Simulation summary

Within transition-state theory on optB88-vdW//r2SCAN+rVV10 (no better than guessing on published processes), the initial uptake of bis(ethylcyclopentadienyl)ruthenium after the inhibitor 1-hexyne (100 Pa; a layer with a one-molecule gap in each cell wherever it stays) on bare Cu(111) versus methylated amorphous SiO2 (a model of SiOCH), with 2.8 Si-CH3 and 1.4 OH per nm² (precursor at 10 Pa) (remark: r2SCAN+rVV10 missed its lab check on sticking probabilities; first steps on ideal surfaces, not a film's selectivity; one patch of a glass that a learned potential made; the limits are for a further step that takes 1 s or no time; the slab may have a lower form; this approach missed its lab check on selectivity; uptake on Cu(111) is rough; uptake on SiOCH may be too high) is found to have a log10 uptake-rate ratio, Cu(111) over SiOCH, at 150 °C (lower bound) of 9.4 and an upper limit of log10(R_Cu(111)/R_SiOCH) for uptake at 150 °C of 18.1.